Computed values

Y₃RuO₆ (space group R3̄, no. 148)
functional: r²SCAN
formation energy: -3.14 eV per atom

VAu2 (space group Immm)
functional: r²SCAN
formation energy: -0.17 eV per atom

V3S (space group I-42m)
functional: r²SCAN
formation energy: -0.62 eV per atom

Nb₃Ru (space group Pm3̄n, no. 223)
functional: r²SCAN
formation energy: -0.24 eV per atom

SrO₂ (space group P4₂/mnm, no. 136)
functional: r²SCAN
formation energy: -2.01 eV per atom
experiment: SrO2 (I4/mmm): formation enthalpy -153.6 kcal/mol (298 K)

TlBr (space group Cmcm)
functional: r2SCAN+rVV10
formation energy: -0.94 eV per atom
experiment: TlBr (Pm-3m): formation enthalpy -173.2 kJ/mol (298.15 K)

SrZnCl4 (space group I41/a)
functional: r2SCAN+rVV10
formation energy: -2.19 eV per atom

LaAlTeO₆ (space group P3̄1c, no. 163)
functional: r²SCAN
formation energy: -2.59 eV per atom

AgAlSeS (space group I2₁2₁2₁, no. 24)
functional: r²SCAN
formation energy: -0.82 eV per atom

Ag6ZnF12 (space group R-3)
functional: r²SCAN
formation energy: -1.48 eV per atom

SrSnTe₂ (space group P4/mmm, no. 123)
functional: r2SCAN+rVV10
formation energy: -1.13 eV per atom

K3CoO2 (space group Pnma)
functional: r²SCAN
formation energy: -1.22 eV per atom

ordered Hf₀.₅Zr₀.₅O₂ (space group P2₁/c, no. 14)
functional: r²SCAN
formation energy: -3.72 eV per atom

α-Li₃N
functional: r²SCAN
formation energy: -0.45 eV per atom
experiment: formation enthalpy -164.56 kJ/mol (298 K)

thiospinel CuFeCr₄S₈
functional: r²SCAN
formation energy: -0.94 eV per atom

ordered Ga₀.₅Al₀.₅BO₃ (space group R3̄, no. 148)
functional: r²SCAN
formation energy: -2.65 eV per atom

NaMnSi₂O₆ (space group C2/c, no. 15)
functional: r2SCAN+U
formation energy: -2.73 eV per atom

Ba₂PtH₆ (space group Cmce, no. 64)
functional: r²SCAN
formation energy: -0.67 eV per atom

beta-TiBr₃
functional: r2SCAN+U+rVV10
formation energy: -1.41 eV per atom
experiment: TiBr3 (BiI3 type, R-3): formation enthalpy -131.5 kcal/mol (298 K)

Dy3GaS6 (space group Cmc21)
functional: r²SCAN
formation energy: -2.02 eV per atom

Ba₂Zr₆O₁₃ (space group C2/m, no. 12)
functional: r²SCAN
formation energy: -3.46 eV per atom

9R-CsNiF₃
functional: r2SCAN+U
formation energy: -2.63 eV per atom

SrCa₂As₂ (space group P3̄m1, no. 164)
functional: r2SCAN+rVV10
formation energy: -1.40 eV per atom

NdRuAsO (space group P4/nmm, no. 129)
functional: r²SCAN
formation energy: -2.02 eV per atom